According to HSE06, the complex formed by a Na atom occupying a Mg lattice site and interstitial H (Na_Mg–H_i) in periclase (magnesium oxide) (spin-1/2 defect with charge -1 in a roughly C_3v configuration) (remark: this charge is never the stable one) has a spin population summed over all H atoms of 0.54 electrons, a spin population summed over all Mg atoms of 0.02 electrons, a spin population summed over all Na atoms of 0.00 electrons and a spin population summed over all O atoms of 0.44 electrons.